Calculated properties

Rh (#225), random substitution of rhodium by gallium, concentration of 2.9 per 100 host sites by DFT (PBEsol) => root-mean-square displacement of atoms from their ideal lattice positions 0.01 Å, largest principal strain against the equal-volume perfect lattice in any cell, good to 2 points 0.1 %
β-Si3N4 (0001) facet functionalized with NH2 at 6.0/nm² and NH at 6.0/nm², Hf atom (in a molecule with no bond to the surface; bonded to 4 N) of intact adsorbed Hf(NEtMe)4, at a coverage of 0.67/nm² by r2SCAN ΔSCF on r2SCAN+rVV10 geometries (remark: its lab check passed, but had no case like this; its calibration, in a metal, may not carry over; less sure for a transition metal in a compound) => Hf 4f7/2 BE (vs. E_vac of the adsorbate-free surface, one-point calibration to experiment) 19.66 eV
clean Ge(100)-p(2×2) with buckled dimers, Si atom (in Cl5Si2; bonded to 3 Cl and Si) of reacted Si2Cl6 (split into Cl5Si2 (on Ge) and Cl (on Ge)), at a coverage of 0.78/nm² by r2SCAN+rVV10 (remark: other products may be lower) => distance from Si to its nearest bonded Cl neighbour 2.03 Å, max. Si-Cl bond distance 2.08 Å, bonded Si–Si distance 2.35 Å, height above the topmost non-hydrogen atom of the adsorbate-free surface 2.9 Å
4H-SiC(0001), with one OH on each top Si atom, reaction O-H* + AlMe3 → O-AlMe2* + CH4 (first ligand exchange), 0.98 nm² cell by r2SCAN+rVV10 (remark: on the hexagonally stacked one of this polytype's two terraces; charges from the smooth valence density) => q_Bader(reacting H) at the TS 0.43 e, q_Bader(reacting Al) at the TS 2.34 e, q_Bader(reacting C) at the TS -0.56 e
monoclinic (P21/c) HfO2 with N on 3.12% of the anion sites and compensating vacancies on 1.56% of the O sites, clamped to the polar phase's (001) plane at 0% biaxial strain, in its own lowest orientation, Hf32O61N2 cell by DFT (PBEsol) (remark: not checked against measurements) => mean static relative permittivity at constant strain 18.2, clamped static out-of-plane κ for the long axis along the film normal and the 2-fold axis in the film plane 15.6, mean high-frequency relative permittivity 5.05, lowest eigenvalue of the clamped static dielectric tensor 15.3, middle eigenvalue of the static dielectric tensor at fixed strain 19.5, ε_max^S (static, largest principal value) 19.7
Al(hfac)I2 adsorbed on Al/Cu-terminated θ-CuAl2(101), hfac: hexafluoroacetylacetonate by optB88-vdW//rev-vdW-DF2 (remark: the same calculation in rev-vdW-DF2 missed its lab check on binding energies; some starts fell apart, so it may be short-lived) => ΔG_ads (harmonic approximation, 200 °C, 10 Pa) -0.60 eV, ΔG_ads (harmonic approximation, 300 °C, 10 Pa) -0.30 eV, ΔG_ads (harmonic approximation, 400 °C, 10 Pa) 0.00 eV
single layer of WSe2, recoil ejection of Se from the surface, initial kinetic energy 7.022 eV on the highest Se atom (Se-W bonds to the surface: 3), velocity 50° from the outward normal at a random open azimuth, 1.51 nm² cell, 0 K, one trajectory by r2SCAN molecular dynamics => attractive force drawing Se back to the surface after 21.75 fs 2.72 eV/Å, attractive force drawing Se back to the surface after 52.2 fs 0.87 eV/Å, attractive force drawing Se back to the surface after 91.16 fs 0.26 eV/Å, attractive force drawing Se back to the surface after 127.16 fs 0.17 eV/Å, attractive force drawing Se back to the surface after 175.16 fs 0.12 eV/Å, attractive force drawing Se back to the surface after 217.16 fs 0.15 eV/Å
rutile SnO2 (P42/mnm), Y on Sn's site, net spin 1 μB at charge 0 and 0 μB at charge -1 by DD-r2SCAN (remark: such values missed their lab check) => effective phonon energy at charge 0, 0/-1 configuration coordinate 26 meV, Franck–Condon energy EFC in final charge state -1, from the ground-state geometry of initial charge state 0 1.39 eV, SHR in charge state -1, from the geometry of charge state 0 40, effective phonon energy at charge -1, 0/-1 configuration coordinate 30 meV, FWHM at 0 K of the luminescence from electron capture by a centre of charge 0 0.54 eV
clean (010) surface of β-Ga2O3, S atom (in SH; bonded to H, and to 2 Ga of the surface) of reacted H2S (split into SH (on Ga) and H (on O)), at a coverage of 0.73/nm² by r2SCAN ΔSCF on r2SCAN+rVV10 geometries (remark: not checked against measurements; the surface is metastable, as it has a lower form; other products may be lower) => S 2p3/2 core-level shift with respect to S bound to 2 H atoms in gaseous H2S -1.23 eV, ΔBE_initial(S 2p3/2) vs. S bonded to 2 H in H2S(g) 1.26 eV, S 2p3/2 BE shift due to final-state effects, referenced to S with 2 bonded H neighbors in H2S vapor -2.49 eV
bare GaAs(110) slab, etch step (*As)2(*AsCl)GaCl → the surface without it + GaCl(g) (GaCl leaving; once the site has reacted with 1 Cl2), simulation cell of 1.35 nm² by r2SCAN+rVV10 => ZPE correction to the reaction energy, separated products -0.06 eV
gaseous isopropanol (iPrOH), O atom (bonded to H and C), isolated molecule by CCSD(T) with a fixed core hole on r2SCAN+rVV10 geometries => O 1s core-level shift with respect to O bound to 2 H atoms in gaseous H2O -1.27 eV
zincblende InAs (#216), Sn_{As} center, +1 charge state with 2 unpaired e⁻ by r2SCAN meta-GGA (remark: rough, as its electronic state depends on the k-points) => off-centre shift of tin relative to the lattice site 0.02 Å
fluorinated m-HfO2(-111) slab with F coverage of 18.3 nm⁻², one impact of a neutral 50 eV Ne atom, normal-incidence trajectory, lateral offset 1.14 Å from F (1.0 Å above top) and 1.30 Å from Hf (0.5 Å below top), T = 0 K, evaluated when the force on the projectile is greatest by r2SCAN molecular dynamics (remark: one trajectory, not a mean) => force acting on the projectile 43.8 eV/Å, projectile–O nearest-neighbor distance 1.29 Å, depth z of the projectile (z = 0 at the topmost host atom, z > 0 below) 1.23 Å, E_kin of the projectile 15.08 eV
the reaction H2O* → OH* + H* on Ir(211) precovered with 1.6 acac per nm², 1.82 nm² cell, acac: acetylacetonate by r2SCAN+rVV10//rev-vdW-DF2 (remark: the same calculation in rev-vdW-DF2 missed its lab check on clean surfaces' barriers; the layer has a lower arrangement that the search missed; counts from the reactant's rearranged layer; the top may be too high, as its layer is in a higher form than the reactant's; the search may have missed a lower arrangement of the layer) => reverse activation barrier from the separately adsorbed products 1.41 eV
Si dangling bond backed by two O and one Si near the SiO2/Si(001) interface (model 2), 0.9 Å into the amorphous SiO2 from interface 1, total charge 0, reaction: Si• + HF → Si-F + H by r2SCAN meta-GGA (remark: one path at one site in one model; an end point may not be fully relaxed; not checked against measurements) => energy of the separated products relative to the separated reactants -0.55 eV
GaP (110) surface, otherwise clean, reaction C2H5* → C2H5(g) (desorption of a radical) at a surface Ga atom, with a bare neighbouring P atom, 1.25 nm² surface cell by rev-vdW-DF2//r2SCAN+rVV10 (remark: not checked against measurements) => energy cost of desorption 1.16 eV
the gas-phase protolysis Pt(MeCp)(CH3)3 + CH3CH2OH → Pt(CH3CH2O)(CH3)3 + MeCpH, MeCpH: 1-methylcyclopentadiene by transition-state theory with Eckart tunneling on PBE0-D3(BJ)//ωB97X-D3(BJ) (remark: the same calculation in ωB97M-V missed its lab check on rates) => decadic logarithm of the reaction rate constant in cm³ per molecule per second at 100 °C in the high-pressure limit -28.4, decadic logarithm of the reaction rate constant in cm³ per molecule per second at 200 °C in the high-pressure limit -24.5, decadic logarithm of the reaction rate constant in cm³ per molecule per second at 300 °C in the high-pressure limit -22.8, decadic logarithm of the reaction rate constant in cm³ per molecule per second at 400 °C in the high-pressure limit -21.7
antipolar orthorhombic (Pbca) HfO2 with Pr on 12.5% of the cation sites and compensating vacancies on 3.12% of the O sites, stress-free, one quasi-random Hf28Pr4O62 cell by DFT (PBEsol) (remark: not checked against measurements) => minimum pseudocubic lattice parameter 5.076 Å, bpc (apc ≤ bpc ≤ cpc) 5.137 Å, longest pseudocubic lattice parameter 5.235 Å
rearranged form of amorphous SiO2 with free OH, then modified (added HF: 0.7 per nm²), recoil ejection of F from the surface, kick along the outward normal to the F atom, which has 1 F-Si bond to the surface and is outermost, 1.45 nm² cell at 0 K by r2SCAN molecular dynamics (remark: not checked against measurements; a learned potential made the glass) => estimated outward kinetic energy of the ejected F atom after a recoil of 8.694 eV 0.56 eV, estimated outward kinetic energy of the ejected F atom after a recoil of 10.2 eV 2.49 eV
amorphous indium gallium zinc oxide with an atomic ratio of In:Ga:Zn = 1:4:1, O atom (of a hydroxyl; neighbours Ga at 1.87 Å (which has 4 O), In at 2.24 Å (6 O), Zn at 2.49 Å (4 O); H at 0.973 Å; 0.97 Å from the defect) at interstitial H (charge +1; as a hydroxyl; nearest metals Ga at 2.3 Å, Ga at 2.6 Å, In at 2.7 Å, Zn at 3.0 Å and Ga at 3.2 Å), smeared by 1 eV, energy axis anchored to the peak position measured for ZnO by r2SCAN with a full core hole (remark: not checked against measurements; a learned potential made the glass) => maximum cross-section σ_max of the 1st of 2 O K-edge absorption peaks 1.56 Mb, peak absorption cross section at the oxygen K edge (2nd peak out of 2) 0.99 Mb
cubic BN, Si_{B}–V_{N} center, charge +1, spin 1/2, about Cs symmetry, nucleus: N with 4 B at 1.52 to 1.56 Å, 1.52 Å from the atom with the most spin, mean of 2 alike by HSE06 hybrid DFT => p contribution to the site's PAW-sphere spin magnetisation 0.021 electrons
BiSbTe3 (#10), Pd_{Bi} center, atomically ordered alloy by DD-RSH-CAM => nearest-neighbor Pd-Te distance (charge state 0) 2.71 Å, Δr(Pd) from the lattice site, q = 0 0.29 Å, nearest-neighbor Pd-Te distance (charge state -1) 2.67 Å, Δr(Pd) from the lattice site, q = -1 0.25 Å, nearest-neighbor Pd-Te distance (charge state -2) 2.79 Å, Δr(Pd) from the lattice site, q = -2 0.15 Å
a-CaMgSi2O6, reaction Ca-O + NH3 → Ca-NH2 + H-O of one molecule with one Ca-O bond, a single representative Ca–O bond, 2.36 Å, whose attacked Ca has 6 O nearest neighbours and whose leaving O has 1 Si, 1 Mg and 1 Ca at angles of 104° and 129° to it by transition-state theory on r2SCAN+rVV10 (remark: not checked against measurements; a learned potential made the glass; other bonds change too; the search is unsure in glasses with a metal; includes the molecule's move from another atom, where it may react more easily; the attacked bond doesn't fully break; no tunnelling or back reaction) => log10 of the reaction rate constant k in s⁻¹ at 400 °C, starting from the molecular precursor state beside the bond -4.6, log10 of the reaction rate constant k in s⁻¹ at 900 °C, starting from the molecular precursor state beside the bond 2.9
amorphous In2O3, In atom (bonded to 4 O and 1 H; to 5 O without the defect; 2.36 Å from the defect) at an O vacancy holding two H (charge 0; as two H on metals; the missing O was bonded to 4 In; nearest metals In at 2.1 Å, In at 2.2 Å, In at 2.4 Å, In at 2.9 Å and In at 3.9 Å) by HSE06 on r2SCAN geometries (remark: such values missed their lab check, which had only other elements; a learned potential made the glass) => C_Q(¹¹⁵In) -278 MHz
Co (#225), Ti_Co + N_i defect complex, separated by 3.08 Å, 3 host atoms adjacent to both, 6 Co around N, 108-site supercell by PBEsol on rescaled r2SCAN geometries (remark: not checked against measurements) => binding energy (positive for attraction) 0.086 eV
4H-SiC (P63mc) with Ti on 1.56% of the C sites (7.6×10²⁰ cm⁻³), periodic array of neutral dopants, site beside 4 Si (quasi-cubic), at the undoped r2SCAN lattice, site symmetry m, no spin-orbit coupling by HSE06 on r2SCAN geometries (remark: not checked against measurements; other states lie between the host-like edges) => computed gap between occupied and unoccupied bands of the doped supercell at the sampled k-points 1.305 eV
OH-terminated amorphous Ta2O5 (4.7 OH/nm²), reaction O-H* + O-TiCl3* → (O)2TiCl2* + HCl (later ligand exchange; following O-H* + TiCl4 → O-TiCl3* + HCl; the grafted Ti is bonded to two O and one OH of the surface), A = 1.27 nm² per surface cell by ωB97M-V//r2SCAN+rVV10 (remark: not checked against measurements; may be largely strain; one patch of a glass that a learned potential made) => reaction energy ΔEr to the isolated products 0.59 eV, energy change of reaction up to the adsorbed products 0.34 eV, desorption energy of the gaseous product 0.25 eV
post-reaction complex of the ligand exchange SnH2Cl2 + AlH3 → SnH3Cl + AlH2Cl in the gas phase, total electron spin 0 by PW6B95-D3(BJ)//ωB97X-D3(BJ) (remark: not checked against measurements) => enthalpy at 298 K with respect to the infinitely separated reactants -138.5 kJ/mol
the product complex of the gas-phase ligand exchange SiF3CH3 + Al(CH3)3 → SiF2(CH3)2 + Al(CH3)2F, singlet by ωB97X-D3(BJ) => r(Si–F) of the scissile bond 2.99 Å, Mayer bond order of the reaction's scissile Si–F bond 0.04, r(Al–C) of the scissile bond 3.87 Å, Mayer bond order of the reaction's scissile Al–C bond 0.00, Si-C bond distance (bond that forms during the reaction) 1.83 Å, bond order (Mayer) of the Si–C bond formed on going from reactants to products 1.19
PF3 adsorbed on silicon-terminated RhSi(011) with the MnP structure (lattice axes b < a < c) and a precoverage of 15.2 Si per nm², in-plane cell area 1.58 nm² by rev-vdW-DF2 => net atoms-in-molecules (AIM) charge of the adsorbate -0.08 e, ΔWF on adsorption 0.22 eV, highest adsorbate normal-mode frequency (harmonic approximation) 801 cm-1
Gd-doped monoclinic Hf0.25Zr0.75O2 (P21/c) with Gd on 6.25% of cation sites and charge-compensating vacancies on 1.56% of O sites, σ = 0, single SQS configuration, Zr23Hf7Gd2O63 by HSE06 hybrid DFT (remark: not checked against measurements) => mean high-frequency relative permittivity 4.39
SiHCl3 adsorbed on Ni-terminated δ-Ni2Si(100) (axes b < a < c) precovered with 22.9 Ni per nm², in-plane cell area 1.05 nm² by RPBE//rev-vdW-DF2 (remark: the same calculation in rev-vdW-DF2 missed its lab check on clean surfaces; an adsorbed state may be short-lived; it may split as it lands) => E_ads (negative if bound) -0.02 eV